Simulation summary

[DFT-r2SCAN] anduoite (RuAs2), neutral N interstitial defect, 24-atom cell, Ru-rich: E_form = 3.1 eV
[PET-OMat-S (machine-learned potential)] ZrSnS2Te2 [P3m1], neutral Zr vacancy, 24-atom cell, from the pure elements (remark: doubtful: it includes the strain energy of another functional's geometry): E_form = 4.5 eV
[PET-OMat-S (machine-learned potential)] TaVC2 [P4/mmm], neutral missing Ta atom, 32-atom cell, from the pure elements: E_form = 4.6 eV
[DFT-r2SCAN] CdZn2S3 [P3m1], neutral Cd vacancy, 24-atom cell, from the pure elements: E_form = 3.9 eV